Calculated properties

K$_{3}$TlSnO$_{2}$F$_{4}$ (Aea2) by DD-r2SCANH with spin-orbit coupling => E$_{g}$^dir − E$_{g}$ (DD-r2SCANH) 0.47 eV
SbP4O12 (P-1) by G0W0@r2SCAN => one-shot GW band gap 4.75 eV